{"compound": "Cu3MgO4", "space_group": "P42/m", "method": "r²SCAN+U", "magnetic moment [μB per atom]": 0.0}
{"compound": "K₂ThCl₆", "space_group": "Pbcn", "method": "r²SCAN+rVV10", "highest vibration at Γ, without the longitudinal shift [cm⁻¹]": 294}
{"compound": "Sc₂(CN₂)₃", "space_group": "R3̄c", "method": "DFT-HSE06", "computed least direct gap [eV]": 4.71}
{"compound": "(011̄2) Mg₃NiSi₂O₈ surface", "space_group": "R3̄m", "method": "r²SCAN+U", "surface energy [J/m²]": 1.7}
{"compound": "NaPbZrVO₆", "space_group": "R3m", "method": "DFT-r2SCAN", "shear modulus [GPa]": 30, "Young's modulus [GPa]": 82}
{"compound": "Hf₂Co₁₇", "space_group": "R3̄m", "method": "phonons alone in PBEsol, with the spins held in order, at 300 K", "phonon-limited mean free path of electrons at 300 K [nm]": 17.6, "phonon-limited resistivity at 300 K [μΩ cm]": 18.54}
{"compound": "BaPbV2O7", "space_group": "Cc", "method": "DD-r²SCANH with spin-orbit coupling", "excess of the least direct gap over the band gap by DD-r2SCANH [eV]": 0.00}
{"compound": "Cs₃YBi₂", "space_group": "Ibam", "system": "temperature: 300", "method": "Boltzmann equation in PET-MAD, on a structure that the potential relaxed and DFT didn't", "share of the lattice thermal conductivity that is tunnelling between modes at 300 K by the Boltzmann equation in a learned potential [%]": 20.81, "share of the heat-carrying phonons' scattering that is by four-phonon collisions at 300 K by the Boltzmann equation in a learned potential [%]": 20.0, "free path beyond which half of the heat is carried at 300 K by the Boltzmann equation in a learned potential [nm]": 4.5, "lattice thermal conductivity along a at 300 K by the Boltzmann equation in a learned potential [W/(m K)]": 0.19, "lattice thermal conductivity along b at 300 K by the Boltzmann equation in a learned potential [W/(m K)]": 0.23, "lattice thermal conductivity along c at 300 K by the Boltzmann equation in a learned potential [W/(m K)]": 0.55}
{"compound": "(101) Zr₄S₅ surface", "space_group": "C2/m", "method": "DFT-r2SCAN", "work function [eV]": 3.4}
{"compound": "Mg₂Cd₂Te₃Se", "space_group": "C2", "method": "r²SCAN+rVV10", "density [g/cm³]": 4.75, "energy above competing phases [meV/atom]": 42, "cohesive energy [eV/atom]": 2.91}
{"compound": "LiCa3O", "space_group": "Pm-3m", "method": "DFT-r2SCAN", "density [g/cm³]": 1.96, "energy above competing phases [meV/atom]": 122, "cohesive energy [eV/atom]": 3.31, "states at Fermi level [per eV per atom]": 0.27}
{"compound": "CuAg₂Zn₃", "space_group": "P6̄2m", "method": "DFT-r2SCAN", "magnetic moment [μB per atom]": 0.0}